Calculations on lithium hexafluororhodate(IV) (space group P4$_{2}$/mnm) with r²SCAN yield a magnetization M of 0.1 μB/atom.
With r²SCAN+rVV10, we obtain for Tl$_{2}$AgI$_{3}$ (space group R$\bar{3}$) a vibrational free energy F$_{vib}$ at T = 50 K of 7 meV atom⁻¹, a vibrational free energy F$_{vib}$ at T = 100 K of -7 meV atom⁻¹, a vibrational free energy F$_{vib}$ at T = 200 K of -52 meV atom⁻¹, a vibrational free energy F$_{vib}$ at T = 298 K of -109 meV atom⁻¹, a vibrational free energy F$_{vib}$ at T = 600 K of -328 meV atom⁻¹ and a vibrational free energy F$_{vib}$ at T = 1000 K of -678 meV atom⁻¹.
With PBEsol with spin–orbit coupling, we obtain for Y$_{3}$PdPt$_{2}$In$_{3}$ (space group P$\bar{6}$2m) an EPC constant λ of 0.42, a partial λ of the lowest three phonon branches relative to λ$_{tot}$ of 22 %, a T$_{c}$ of 0.33 K, a T$_{c}$ (anisotropic) of 0.37 K, a Tc (McMillan) of 0.38 K and an Allen-Dynes superconducting critical temperature of 0.39 K.
With r²SCAN, we obtain for zinc-blende ZnSe (space group F$\bar{4}$3m) a one-dimensional root-mean-square displacement of zinc at 0 K of 4.9 pm, a one-dimensional root-mean-square displacement of zinc at 300 K of 11.7 pm, a one-dimensional root-mean-square displacement of selenium at 0 K of 4.2 pm and a one-dimensional root-mean-square displacement of selenium at 300 K of 10.2 pm.